Crystal & Case & Theory & Remark & Reactive chemisorption energy, gas-phase reference (negative = exothermic) [eV] \\
\hline
SiMe3Cl adsorbed on GaAs(110), with one OH on each top Ga and one H on each top As & coverage 0.74 per nm², reacted: split into SiC3H9 (on O) and Cl (on Ga), 1 Si-Cl bond opened & r2SCAN+rVV10 & not checked against measurements; the surface is metastable, as it has a lower form; other products may be lower & -1.52 \\